According to DFT-r2SCAN, V2MoRe (Fm-3m) has a root-mean-square band velocity at E_F of 7.60 10⁵ m/s, a Drude plasma frequency for E ∥ a of 7.04 eV, a b-axis plasma frequency of 7.04 eV and a plasma frequency along the c axis of 7.04 eV.

According to DFT-HSE06, Ba3TaAs3O (Pnma) has a computed E_g of 1.64 eV.

At the DFT-r2SCAN level, BaGdZn2Ge2 (P63/mmc) shows a computed E_g of 0.00 eV.

According to DFT-r2SCAN, the (001) surface plane of potassium dititanate (K2Ti2O5) (C2/m) has a specific surface energy of 0.37 J m⁻².

At the DFT-HSE06 level, Ba2Sc2O5 (Ima2) shows a computed smallest direct band-gap energy E_g,dir of 4.21 eV.

At the DD-RSH-CAM with spin-orbit coupling level, Tl3NbS4 (I-43m) shows a computed DD-RSH-CAM direct–fundamental gap difference E_g,dir − E_g of 0.33 eV.

At the r²SCAN+rVV10 level, the (011) surface of Ge2Se3 (P21/c) shows a specific surface energy of 0.30 J m⁻².

According to DFT-r2SCAN, FeGa2O4 (Imma) has an enthalpy of formation of -1.84 eV per atom.

At the DFT-r2SCAN level, Fe3CoB4 (Pm) shows a hyperbolic window width ΔE of 0.00 eV, a C*_ab of 4, a lightness in CIE L*a*b* colour space of 78, a colour coordinate a* of -2, a b* color value (+ yellow, − blue) of 4 and a smallest principal value of ħω_p of 1.25 eV.

At the DFT-r2SCAN level, cubic Laves phase CaNi2 shows a volume of 14.9 Å^3/atom.

At the DFT-r2SCAN level, CaNi2Si2 (I4/mmm) shows a magnetization M of 0.00 μB per atom.

At the Boltzmann equation in r²SCAN level, InAlO3 (P63/mmc) shows a coherence fraction κ_C/(κ_P + κ_C) at room temperature from r2SCAN BTE calculations of 0.96 %, a κ_ph anisotropy ratio (max/min, 300 K, r2SCAN-BTE) of 1.15, a 300 K lattice thermal conductivity (LTC) in the lowest-κ direction from r2SCAN Boltzmann transport calculations of 26.32 W m-1 K-1, an average relative linewidth ⟨Γ/ω⟩ at room temperature from the r2SCAN phonon Boltzmann equation of 1.04 % and a mean κ_lat at room temperature obtained by solving the phonon Boltzmann equation with r2SCAN force constants of 28.91 W m-1 K-1.

At the DFT-r2SCAN level, CrRuP (Pnma) shows a magnetization M of 0.00 μB per atom.

At the r²SCAN+U level, ilmenite-type manganese metastannate shows a computed smallest direct band-gap energy E_g,dir of 1.62 eV and a computed SOC-corrected band gap of 1.55 eV.

According to DFT-HSE06, Y2SiI2 (R-3m) has a computed smallest direct band-gap energy E_g,dir of 0.92 eV.

According to r²SCAN+rVV10, the (11-20) surface plane of SrGaGeH (P3m1) has a specific surface energy of 0.99 J m⁻².

At the r²SCAN+U level, K2Cu3Ge5O14 (P-1) shows a modulus of rigidity of 34 GPa and a Young's modulus (Y) of 87 GPa.

According to Boltzmann equation in r²SCAN, ZnBe2S3 (Fdd2) has a coherence fraction κ_C/(κ_P + κ_C) at room temperature from r2SCAN BTE calculations of 2.00 %, an average relative linewidth ⟨Γ/ω⟩ at room temperature from the r2SCAN phonon Boltzmann equation of 0.60 % and an avg. lattice thermal conductivity (LTC) at room temperature with the r2SCAN meta-GGA of 19.8 W m-1 K-1.

At the DFT-r2SCAN level, Ho3FeO6 (R-3) shows a volume of 13.4 Å^3/atom.

At the DFT-r2SCAN level, Ag2Ga2TeSe3 (C2) shows an enthalpy of formation of -0.48 eV per atom.

At the DFT-r2SCAN level, Ni3RhGa4 (P4/mmm) shows a spin polarization of the current (negative for minority spin) of 0.00 %, a min. plasma freq. over all directions of 4.43 eV, a free-carrier plasma frequency along the direction where it is highest of 5.91 eV, a ρλ product of 10.9 10⁻¹⁶ Ω m², a ρλ along the best axis of 9.5 10⁻¹⁶ Ω m² and a worst-axis ρλ product of 15.2 10⁻¹⁶ Ω m².

At the DFT-HSE06 level, AgBTe2 (I-42d) shows a lattice thermal conductivity along the most conductive direction at room temperature from the Boltzmann transport equation with HSE06 of 1.71 W m-1 K-1.

At the the bands' velocities (r²SCAN, with PBEsol's spin-orbit correction) level, LuNiSi2 (Cmcm) shows an unscreened plasma frequency (r2SCAN, spin-orbit corrected where applicable) of 4.90 eV.

At the DFT-r2SCAN level, the (1-20) surface of Ce11O20 (P-1) shows a vacuum work function of 3.71 eV.

At the phonons at Γ and the response to a field (r²SCAN) level, InGeSe (R-3m) (temperature: 600, bands: hse06, carriers: holes, doping: 19) shows a total (electronic + ionic) dielectric constant passed to AMSET of 11.1 and a polar phonon effective energy ħω_eff of 24 meV.

According to r²SCAN+U, Li2BiNi3O8 (R-3) has a volume of 10.7 Å^3/atom.

According to DFT-PBEsol, tungsten hemiboride (W2B) (I4/m) has a modulus of rigidity of 168 GPa and a Young's modulus (Y) of 435 GPa.

At the phonons alone in r²SCAN, at 300 K level, BaAgGa6 (P4/mmm) shows a mean free path of conduction electrons at room temperature with the r2SCAN meta-GGA of 7.3 nm.

According to Meep, on r²SCAN, TbRhSb (Pnma) has a wire-grid polarisation extinction ratio for 365 nm light of 25.7 dB and a wire-grid transmission for the passed polarisation at 365 nm of 66 %.

According to DFT-r2SCAN, sodium metaborate (NaBO2) (R-3c) has an enthalpy of formation of -2.44 eV per atom. Experiment gives it a formation enthalpy of -231.7 kcal/mol, or -2.512 eV/atom.

At the DFT-r2SCAN level, the (01-13) surface plane of Li6ZnGe2 (P3m1) shows a specific surface energy of 0.62 J m⁻².

According to r²SCAN+U, double perovskite barium nickel tungstate (remark: without scattering by spins) has a lattice thermal conductivity along the a axis at room temperature from the Boltzmann transport equation with r2SCAN+U of 6.21 W m-1 K-1, a lattice contribution to the thermal conductivity along b at room temperature (Peierls–Boltzmann equation, r2SCAN with a Hubbard U correction) of 6.21 W m-1 K-1, a c-axis lattice thermal conductivity at room temperature from the Boltzmann transport equation with r2SCAN+U of 6.21 W m-1 K-1, a lattice thermal conductivity along the most conductive direction at room temperature (BTE, r2SCAN+U) of 6.21 W m-1 K-1 and a directionally averaged isotopically pure lattice thermal conductivity κ_lat at room temperature from the Boltzmann transport equation with r²SCAN+U of 6.27 W m-1 K-1.